Computed values

Calculations on orthorhombic intermetallic IrCoAl4 in Cmmm, no. 65 (ε_[100] = -1.5%, uniaxial) with DFT (PBEsol) yield a maximum distance from Ir to its first-shell neighbors of 2.668 Å and a mean transverse normal strain of 0.359 %.
Calculations on orthorhombic intermetallic IrCo3 in Cmmm, no. 65 (biaxial ε∥ = -1.5%, (001) plane) with DFT (PBEsol) yield a maximum distance from Ir to its first-shell neighbors of 2.586 Å and a strain perpendicular to the (001) plane of 0.924 %.
Calculations on orthorhombic intermetallic W2IrAg in Pmm2, no. 25 (pressure: 3 GPa) with DFT (PBE) yield a maximum distance from Ir to its first-shell neighbors of 2.858 Å and a change in cell volume of -1.097 %.
With DFT (PBE), we obtain for FeIrNi2 in Pmm2 a maximum distance from Ir to its first-shell neighbors of 2.665 Å.
Calculations on IrPt3Si4 in Pm (-1.5% biaxial strain in the (001) plane) with DFT (PBE) yield a maximum distance from Ir to its first-shell neighbors of 2.972 Å and a strain perpendicular to the (001) plane of 1.375 %.
Calculations on orthorhombic IrPtGe2 (iridium platinum germanide) in Pmn2_1, no. 31 (biaxial ε∥ = +0.8%, (001) plane) with r2SCAN meta-GGA yield a maximum distance from Ir to its first-shell neighbors of 3.104 Å and a strain perpendicular to the (001) plane of -0.797 %.
Calculations on Ti4W3IrSi8 in Pm (+2% uniaxial strain along [010]) with DFT (PBEsol) yield a maximum distance from Ir to its first-shell neighbors of 2.616 Å and a mean transverse normal strain of -0.678 %.
With DFT (PBEsol), we obtain for Ir2PtNiSi4 in Amm2 a maximum distance from Ir to its first-shell neighbors of 2.540 Å.
With DFT (PBEsol), we obtain for orthorhombic intermetallic Mo2IrCu in Pmm2, no. 25 a maximum distance from Ir to its first-shell neighbors of 2.793 Å.
Calculations on orthorhombic intermetallic W2IrPt in Pmm2, no. 25 (ε_[010] = +2%, uniaxial) with r2SCAN meta-GGA yield a maximum distance from Ir to its first-shell neighbors of 2.821 Å and a mean transverse normal strain of -0.463 %.
Calculations on orthorhombic intermetallic TaMoIrCo5 in Amm2, no. 38 (biaxial ε∥ = +1%, (001) plane) with DFT (PBE) yield a maximum distance from Ir to its first-shell neighbors of 2.711 Å and a strain perpendicular to the (001) plane of -0.710 %.